With RPBE on r²SCAN geometries, we obtain for iridium diffusion by exchange with a vacancy in TiN (space group Fm-3m) (Ti sublattice, paired with V_Ti, rich limits at the elemental references or the onset of spontaneous vacancy formation, other compounds not considered) (remark: the same calculation in r2SCAN missed its lab check; diffusion in real samples may be far faster) an activation energy for diffusion including vacancy formation in the titanium-rich limit of 4.81 eV and an activation energy for diffusion including vacancy formation in the nitrogen-rich limit of 3.05 eV. Calculations on osmium diffusion by exchange with a vacancy in TaN (space group P-6m2) (N sublattice, paired with V_N, rich limits at the elemental references or the onset of spontaneous vacancy formation, other compounds not considered) with optB86b-vdW on r²SCAN geometries (remark: the same calculation in r2SCAN missed its lab check; may not be converged with the cell's size; diffusion in real samples may be far faster) yield an activation energy for diffusion including vacancy formation in the tantalum-rich limit of 3.77 eV and an activation energy for diffusion including vacancy formation in the nitrogen-rich limit of 6.44 eV.